First-principles data

HSE06 hybrid DFT gives sodium thallide (Cmcm, orthorhombic) (r2SCAN structure, axes c < b < a) a ballistic conductance per unit area across the (001) plane of 0.496 ×10¹⁵ S/m², a ballistic conductance per unit area across the (100) plane of 0.263 ×10¹⁵ S/m², a ballistic conductance per unit area across the (010) plane of 0.525 ×10¹⁵ S/m², a ballistic conductance per unit area across the (110) plane of 0.459 ×10¹⁵ S/m², a ballistic conductance per unit area across the (101) plane of 0.479 ×10¹⁵ S/m² and a ballistic conductance per unit area across the (011) plane of 0.492 ×10¹⁵ S/m².
optB88-vdW//rev-vdW-DF2 gives adsorbed BH<sub>2</sub> on Rh(211) (remark: the same calculation in rev-vdW-DF2 missed its lab check) a formation energy ΔE<sub>f</sub> with respect to gaseous BH<sub>3</sub> and H<sub>2</sub> of -2.34 eV.
optB88-vdW//r2SCAN+rVV10 predicts that an inhibitor layer of 1,2,4-triazole (bound by triazole → C2H3N3*) on clean (0001) surface of ruthenium (1.57 nm² cell) (remark: r2SCAN+rVV10 missed its lab check on layers' densities and losses) has an incremental reaction energy per molecule from 3.8 to 4.4 molecules per nm² of -1.80 eV.
harmonic transition-state theory on RPBE//rev-vdW-DF2 gives Al(CH<sub>3</sub>)I* dissociation into AlI* and CH<sub>3</sub>* on the Al/Sc-terminated Al<sub>3</sub>Sc(111) surface a log10 k<sub>fwd</sub> (s⁻¹) at 200 °C of -0.7, a log10 k<sub>fwd</sub> (s⁻¹) at 300 °C of 1.5, a log10 k<sub>fwd</sub> (s⁻¹) at 400 °C of 3.0 and a log10 of the reverse rate coefficient in s⁻¹ per surface site at 300 °C, for unit coverages of the reacting species of 5.3.